When the reaction CH2CHCH(a) → CHCHCH(a) + H(a) on PtSi(011), Si termination, b < a < c axis convention is calculated with RPBE//rev-vdW-DF2 (remark: not checked against measurements), the ΔE of reaction with adsorbates at infinite separation is 0.39 eV.

We ran RPBE//rev-vdW-DF2 on the reaction Zn(iPr-amd)(C2H5)* → Zn(C2H5)* + iPr-amd* on Cu(111) (iPr-amd: N,N'-diisopropylacetamidinate) (remark: this method puts whole depositions too far uphill) and found that its ΔE of reaction with adsorbates at infinite separation is -0.61 eV.

When a suspended (111)-oriented film, 0.78 nm in thickness, of RuAl (space group Pm-3m) (9 atomic planes, Al termination on each side, ordered H adsorption on the top surface at 6.5 atoms nm⁻²) is calculated with RPBE on rescaled r2SCAN geometries, the DOS at E_F per conductor atom is 0.605 states/(eV atom).

We ran rev-vdW-DF2//r2SCAN+rVV10 on the reaction [C4H12NSi]* + Ru(tmm)(CO)3 → [C4H12NSi]Ru(tmm)(CO)2* + CO (Ru(tmm)(CO)3 = tricarbonyl(trimethylenemethane)ruthenium) at a full inhibitor layer of bis(dimethylamino)dimethylsilane (bound by SiMe2(NMe2)2 + H* → SiC4H12N* + C2H7N; 1.7 per nm²) on OH-terminated amorphous HfO2 (6.7 OH nm⁻²) (supercell area of 1.19 nm²) (remark: not checked against measurements; one patch of a glass that a learned potential made) and found that its ΔE, separated reactants → adsorbed products is 1.23 eV and its ΔE, separated reactants → separated products is 1.23 eV.

We ran LC-ωPBE-D3(BJ)/SMD//B3LYP-D4 on the aqueous cleavage of the Si-H bond of SiH-H on an edge of a ten-atom cage cut from silicon and capped with H, as on a (100) face (a cluster model of silicon) by HF (3 extra explicit H2O, [etchant] = 1 M, associative pathway) (remark: this method missed its lab check; in ωB97M-V/SMD it lies below a neighboring minimum, so is no barrier from that side) and found that its Gibbs energy change at 25 °C on going from the separated reactants to transition state 1 (Si-F formation accompanied by 2 H transfers) is 79.1 kJ/mol.

When a C dopant on a Ba site in rhombohedral BaTiO3 (space group R3m) is calculated with DD-RSH-CAM, the nearest-neighbour distance d_NN of C (neighbour: O), charge +2 is 1.26 Å, the off-center displacement of C (charge state +2) is 1.81 Å, the nearest-neighbour distance d_NN of C (neighbour: O), charge +1 is 1.26 Å, the off-center displacement of C (charge state +1) is 1.79 Å, the nearest-neighbour distance d_NN of C (neighbour: O), charge 0 is 1.34 Å and the off-center displacement of C (charge state 0) is 1.39 Å.

We ran BEEF-vdW on rev-vdW-DF2 geometries on an ordered monolayer of the carboxylic acid C19H38O2 (R-COOH → RCOO* + ½ H2, R = octadecyl) on bare Ag(111) substrate (coverage 3.97 molecules nm⁻², 2 per surface cell) (remark: not checked against measurements) and found that its per-molecule reaction energy ΔE_r (from the uncoated surface and gaseous reactant, ΔE_r < 0 favorable) is -0.93 eV and its substrate workfunction (WF) before SAM deposition is 4.64 eV.

We ran rev-vdW-DF2 on r2SCAN+rVV10 geometries on the reaction B-O + NH3 → B-NH2 + H-O of one molecule with one B-O bond in B- and P-doped silica glass with B:P:Si = 3:2:14 (simulated as Si28B6P4O75) (at the bond with the lowest TS energy found) (remark: barely checked against measurements; the glass is a bond-switching model; probably about 0.2 eV too low, to judge by coupled cluster on molecules) and found that its reaction barrier measured from the molecule's most stable state beside the bond is 1.03 eV.

When an In atom (with a share of the trapped electrons; neighbours O at 2.20 and 2.35 Å; nearest metal Zn at 3.32 Å; 3.19 Å from the defect) at interstitial H (charge -1; as a hydroxyl; nearest metals Ga at 2.5 Å, Zn at 2.5 Å, Ga at 2.9 Å, Zn at 2.9 Å and Zn at 3.2 Å) in underdense amorphous InGaZnO4 of density 4.75 g/cm³ is calculated with HSE06 on r2SCAN geometries (remark: such values missed their lab check, which had only other elements; a learned potential made the glass; metals trap two of the electrons, and in HSE06 such forms are almost never as stable as charge +1; includes a lasting rearrangement of the glass), the ¹¹⁵In NMR quadrupolar coupling parameter C_Q is -329 MHz and the asymmetry η_Q of the quadrupole coupling tensor is 0.84.

We ran transition-state theory on ωB97M-V//r2SCAN+rVV10 on the reaction CH3O3S* + H2O → MeSO3H + OH* at a full inhibitor layer of methanesulfonic acid (bound by MeSO3H + NH2* → CH3SO3* + NH3; 3.4 per nm²) on NH2/NH-terminated amorphous Si3N4 (4.3 NH2/nm², 4.3 NH/nm²) (1.16 nm² periodic slab, gas held at 10 Pa) (remark: r2SCAN+rVV10 missed its lab check on layers' densities and losses; its edge-sharing tetrahedra may be unusually reactive; one patch of a glass that a learned potential made; the slab has a lower form) and found that its activation energy for reaction out of the adsorbed state from the Arrhenius equation at 250 °C is 1.70 eV, its log10 of the first-order rate constant for reaction of the adsorbed species, in s⁻¹, at 250 °C is -4.7, its log10(k_rev/s⁻¹) at 250 °C is -3.2, its −k_B d ln k_des/d(1/T) of the gaseous product at 250 °C is 1.25 eV, its log10(k_des/s⁻¹) of the gaseous product at 250 °C is 6.1 and its log10 of the reaction probability per surface collision at 250 °C is -15.5.

We ran r2SCAN + T-matrix and Boltzmann transport on a Ge dopant on an In site in zinc-blende InAs (net charge +1 per defect, number density 1 x 10^20/cm^3, scattering by free charge carriers excluded) (remark: this method missed its lab check on dopants that give free carriers; the host's gap nearly or wholly closes in this functional) and found that its ⟨τ_ph-def⁻¹⟩ at 0.5 THz (mass difference only) is 0.0085 ns⁻¹, its ⟨τ_ph-def⁻¹⟩ at 1 THz (mass difference only) is 0.21 ns⁻¹, its ⟨τ_ph-def⁻¹⟩ at 1.5 THz (mass difference only) is 3.4 ns⁻¹ and its ⟨τ_ph-def⁻¹⟩ at 2 THz (mass difference only) is 9.7 ns⁻¹.

When the gas-phase reaction SiCl(CH3)3 + Si(CH3)(OSiH3)3 → Si(CH3)4 + SiCl(OSiH3)3 (second reactant: a molecular model of a methyl; surface modeled: a low-k organosilicate) is calculated with ωB97M-V//ωB97X-D3(BJ) (remark: another of the model's groups binds in the highest saddle, which may lie too low), the Eckart-barrier tunneling enhancement factor at the highest saddle point at 100 °C is 1, the Eckart-barrier tunneling enhancement factor at the highest saddle point at 200 °C is 1, the Eckart-barrier tunneling enhancement factor at the highest saddle point at 300 °C is 1 and the Eckart-barrier tunneling enhancement factor at the highest saddle point at 400 °C is 1.

We ran r2SCAN + Boltzmann transport with electron-phonon scattering on TiB (space group Pnma) (a > c > b) (remark: this method missed its lab check on Hall coefficients for a constant mean free path; so anisotropic that a polycrystal's value can lie far from the mean) and found that its ordinary low-field Hall coefficient R_H for B ∥ a at 295 K (negative for electrons) is 0.699 ×10⁻¹⁰ m³/C, its ordinary R_H at 295 K (H ∥ b, low-field limit, negative if electron-like) is 2.40 ×10⁻¹⁰ m³/C, its low-field ordinary R_H (295 K, H ∥ c) is 0.945 ×10⁻¹⁰ m³/C, its ordinary Hall coefficient R_0 in the weak-field limit at 295 K, averaged over directions (negative for electron-like carriers) is 1.35 ×10⁻¹⁰ m³/C and its Hall mobility μ_H limited by electron-phonon scattering (T = 295 K, from orientationally averaged quantities) is 8.6 cm2/V·s.

We ran rev-vdW-DF2 on As in place of one N atom 4.8 Å below the N-terminated ε-TaN(10-11) surface and found that its height of As relative to the top atomic plane of the clean surface is -4.76 Å, its As displacement from the ideal lattice site is 0.14 Å, its closest arsenic–tantalum contact distance is 2.30 Å, its QTAIM charge of As is -0.98 e and its max. host atom displacement is 0.36 Å.

We ran harmonic transition-state theory on r2SCAN+rVV10//rev-vdW-DF2 on the reaction CH3OH* → CH3* + OH* on Rh(111) precovered with 9.9 CO per nm² (1.01 nm² cell) (remark: the same calculation in rev-vdW-DF2 missed its lab check on clean surfaces' barriers; the barrier may be too high, as the path starts above the reactants' lowest state; the slab's lower magnetic state isn't used) and found that its log10 of the rate constant of the forward reaction in s⁻¹ at 200 °C is -8.7, its log10 of the rate constant of the forward reaction in s⁻¹ at 300 °C is -4.9, its log10 of the rate constant of the forward reaction in s⁻¹ at 400 °C is -2.1, its 300 °C reverse rate constant per site at unit coverages, log10(k/s⁻¹) is -1.4 and its log10(reaction probability per collision from the gas) at 300 °C, site blocking by the layer ignored is -13.8.

We ran r²SCAN on YPd (space group Cmcm) (remark: not checked against measurements) and found that its ρλ along the a axis at constant λ is 12.2 ×10⁻¹⁶ Ω m², its ρλ along the b axis at constant λ is 22.7 ×10⁻¹⁶ Ω m², its (ρ₀λ)_c, constant mean free path is 8.71 ×10⁻¹⁶ Ω m² and its orientation-averaged ρ₀λ figure of merit in the constant-mean-free-path approximation is 12.5 ×10⁻¹⁶ Ω m².